Computed values

1. MnFe₃Ni₆ (P2₁/m): HSE06 calculated energy band gap 0.0 eV
2. Au₃In₂Sb₂ (P-1): PBEsol calculated energy band gap 0.0 eV
3. Ti₅PtZn₂ (I4/mmm): HSE06 calculated energy band gap 0.0 eV
4. Co₂Sb₃(10-11) (R-3c), slab thickness = 5.2 Å: v2-sregTM calculated energy band gap 0.0 eV
5. AgCuF₃ (Pnma): HSE06 (remark: doubtful: the cells may differ in a second way, such as a distortion that only some of them made, so their differences needn't come from the stated change) calculated energy band gap 2.9 eV
6. Sc₄IrAu₂In (C2/m): HSE06 calculated energy band gap 0.0 eV
7. Co₂Pt₂Ni₃(11-20) (R-3m), slab thickness = 3.9 Å: r2SCAN calculated energy band gap 0.0 eV
8. Pd₂GeO₆ (C2/m), two-dimensional (2D) nanosheet, 2L: HSE06+D3(BJ) calculated energy band gap 3.1 eV